Calculated properties

| Compound | Symmetry | Case | Method | Remark | Result |
|---|---|---|---|---|---|
| (101̄1) Rb₂Sb₂Al₂O₇ surface | P3̄m1 | 12.7 Å film | HSEsol | - | electron affinity 2.4 eV |
| YNiGe3 | Cmmm | (100) surface, 6.1 Å film | HISS | - | density of states within about 0.2 eV of the Fermi level 0.380 states/eV per atom |
| HfZr3Se8 | R-3m | sheet, 1 layer | SevenNet-l3i5+D3(BJ) (machine-learned potential) | - | cleavage energy 0.4 J/m² |
| (112̄0) PtCoIr₂ surface | R3m | 8.1 Å film | HISS | - | net magnetic moment 0.9 μB per atom |
| V₂NbTa₂N₅ | P3m1 | neutral Nb-on-Ta antisite (Nb(Ta)) (site 2 of 2), 40-atom cell, from the pure elements | PET-OMat-S (machine-learned potential) | - | formation energy 0.1 eV |
| (110) BiSnAg surface | I4mm | 11.9 Å film | r2SCAN | - | work function 4.1 eV |
| (100) Zn₄O₃S surface | I4̄2m | 7.2 Å film | HSE06 | - | electron affinity 4.0 eV |
| ZrRhAl5 | P4/mmm | Zn substituting for Al (12-fold site), 5% Zn | MS-PBEl | - | density of states within about 0.4 eV of the Fermi level 0.280 states/eV per atom |
| BaSrCo3O5 | Imm2 | - | PBEsol | - | mean distance from Ba to its 8 nearest neighbours 2.728 Å |
| AuBaO₂ | P6₃/mmc | N-on-O substitution (NO), 1 in 16 | r2SCAN | - | substitution energy 3.8 eV |
| A15 Ta3Au | Pm-3n | Ir substituting for Au, 1 in 8 | PBEsol | - | substitution energy -1.6 eV |
| Sr3Mn2O7 | I4/mmm | neutral Mn vacancy, 48-atom cell, from the pure elements | BEEF-vdW | not the ground state; doubtful: it includes the strain energy of another functional's geometry | formation energy 7.4 eV |
| stannite copper cadmium germanium selenide | - | Ag-on-Cd substitution (AgCd), 1 in 5 | HSE06 | doubtful: it includes the strain energy of another functional's geometry | substitution energy 1.5 eV |
| Pb2CdSe3 | P-3m1 | (10-10) surface, 3.6 Å film | HSE06 | - | calculated band gap 1.2 eV |
| Na₂RbAs | Pmmn | - | r2SCAN | - | volume 32 Å³ per atom |
| Zn₁₁Ca | I4₁/amd | Hg-on-Zn substitution (HgZn) (site 3 of 3), 1 in 22 | BEEF-vdW | doubtful: it includes the strain energy of another functional's geometry | substitution energy 0.7 eV |